DFT results

Calculations on Mn2Cr3AlSe8 (R-3m) with HSE06 yield a net magnetic moment μ of 1.4 μB/atom.
With r2SCAN+rVV10, we obtain for a neutral Ga vacancy (next to 4 P) in Ga8P3As2Sb3 (P3m1) (48-atom cell) a calculated energy of the lowest unoccupied state relative to the highest occupied state of 0.000 eV.
Calculations on Ca_Li in LiO8 (P-1) (1 in every 4 substituted) with r2SCAN+D3(BJ) (remark: doubtful: a missing or small moment may come from starting with too little spin, or none) yield a density of states within about 0.4 eV of the Fermi energy of 0.292 states/eV per atom.
Calculations on Ti6AlAs2 (P31m) with HISS yield a density of states within about 0.4 eV of the Fermi energy of 0.289 states/eV per atom.
With MACE-MPA-0 (machine-learned potential), we obtain for the (110) surface of CsUAgSe3 (Cmcm) (slab thickness = 12.1 Å) a surface formation energy of 0.4 J m⁻².
With r²SCAN, we obtain for Sb_N (site 4 of 6) in AlB2N3 (Pm) (1 in every 36 substituted) a substitution energy of 10.2 eV.
Calculations on V_Zr^{0} in ZrPd5Ga (P4/mmm) (28 atoms/cell) with PBEsol yield a density of states within about 0.4 eV of the Fermi energy of 0.542 states/eV per atom.
Calculations on Cd_Si in cubic perovskite SrSiO3 (1 in every 8 substituted) with HSE06 yield a calculated energy of the lowest unoccupied state relative to the highest occupied state of 2.070 eV, a total spin magnetic moment of the cell of 2 μB and a maximum local spin moment of 0.473 μB.
Calculations on Sn_Ga (site 1 of 2) in In3GaO6 (R-3) (1 in every 4 substituted) with r2SCAN-L (remark: doubtful: it includes the strain energy of another functional's geometry) yield a substitution energy of 1.4 eV.
With r2SCAN+D3(BJ)-ATM, we obtain for Mg3ZnGa2P2N8 (P1) a hole eff. mass (directional harmonic avg.) of 1.332 m0, a Γ-point frequency of the computational cell's topmost phonon branch of 943.7 cm⁻¹ and an E_mix (ref. Mg2GaPN4 and Zn2GaPN4, both Pmn21) of -1.923 meV atom⁻¹.
Calculations on the (100) surface of Pb3Sn2SeTe4 (I4/mmm) (8.9 Å film) with PBEsol yield an ionisation energy of 4.4 eV.
With SevenNet-0 (machine-learned potential), we obtain for La4Y2Sn3N2 (Imm2) a mean atomic volume of 28 Å³/atom.